Computed values

Compound, System, Functional, Remark, ⁷¹Ga quadrupolar coupling constant C_Q [MHz]
amorphous phase of InGaZnO4 (270 K/ps quench), "Ga atom (bonded to 4 O at 1.82 to 1.89 Å), quenched structure 7, no defects", r2SCAN with semicore states, such values missed their lab check; a learned potential made the glass, -18.6